First-principles data

When an O atom (bonded to 3 In at 2.02 to 2.13 Å) in low-density a-InGaZnO4 (ρ = 4.75 g/cm³) (quenched structure 2, no defects) is calculated with r2SCAN with semicore states (remark: such values missed their lab check; a learned potential made the glass), the ¹⁷O quadrupole coupling constant (C_Q) is 5.95 MHz.